DFT results

Compound & Space group & Functional & Result \\
\hline
RuNb$_3$(PO$_4$)$_6$ & R3, No. 146 & r2SCAN shifted to the HSE06 gap & refractive index for 589 nm light polarised normal to the c axis 2.04; refractive index along the c axis at 589 nm 1.97 \\
PbGdAgS$_3$ & C2/m, No. 12 & r2SCAN shifted to the HSE06 gap & refractive index along the c axis at 589 nm 2.99; n$_b$(589 nm) 3.15; refractive index along a* (λ = 589 nm) 3.32 \\
SrMgBe$_2$F$_8$ & C2/m, No. 12 & r2SCAN shifted to the HSE06 gap & n$_b$(589 nm) 1.37; n (λ = 589 nm, E nearly ⊥ bc) 1.37; index of refraction at 589 nm for light polarized 5° from the c-axis 1.38 \\
C16H20N2O & C2 & r2SCAN+rVV10 shifted to the HSE06 gap & refractive index along a* (λ = 589 nm) 1.71; n$_b$(589 nm) 1.71; refractive index along the c axis at 589 nm 1.72 \\
InSiSe$_3$ & P$\bar{3}$1m, No. 162 & r2SCAN+rVV10 shifted to the HSE06 gap & refractive index for 589 nm light polarised normal to the c axis 3.29; refractive index along the c axis at 589 nm 2.95 \\
FrTlO & C2/m, No. 12 & r2SCAN+rVV10 shifted to the HSE06 gap & refractive index n for 589 nm light polarised almost normal to the a–b plane 2.42; n$_b$(589 nm) 2.47; index of refraction at 589 nm along a principal axis tilted 8° from a 2.48 \\
FrIn5S8 & C2/m & r2SCAN shifted to the HSE06 gap & index of refraction at 589 nm along a principal axis tilted 29° from a 2.72; n$_b$(589 nm) 2.73; index of refraction at 589 nm for light polarized 17° from the c-axis 2.76 \\
Sr2PuBr6 & C2/m & r2SCAN+rVV10 shifted to the HSE06 gap & n$_b$(589 nm) 1.77; index of refraction at 589 nm along a principal axis tilted 20° from a 1.77; index of refraction at 589 nm for light polarized 26° from the c-axis 1.95 \\
Na$_3$Sc$_2$AlO$_6$ & C2/m, No. 12 & r2SCAN shifted to the HSE06 gap & refractive index at 589 nm normal to the ab plane 1.74; n$_a$(589 nm) 1.84; n$_b$(589 nm) 1.84 \\
SrFeNpO$_5$ & C2/c, No. 15 & r2SCAN+U shifted to the HSE06 gap & index of refraction at 589 nm for light polarized 27° from the c-axis 2.37; index of refraction at 589 nm along a principal axis tilted 49° from a 2.40; n$_b$(589 nm) 2.64 \\
C16H18RuS2 & P-1 & r2SCAN+rVV10 shifted to the HSE06 gap & index of refraction at 589 nm for light polarized 39° from the c-axis 1.92; refractive index n at 42° from [010] (λ = 589 nm) 2.01; index of refraction at 589 nm for light polarized 51° from the c-axis 2.17 \\
Na$_2$AgAsO$_4$ & Pmn2$_1$, No. 31 & r2SCAN shifted to the HSE06 gap & n$_a$(589 nm) 1.74; n$_b$(589 nm) 1.70; refractive index along the c axis at 589 nm 1.71 \\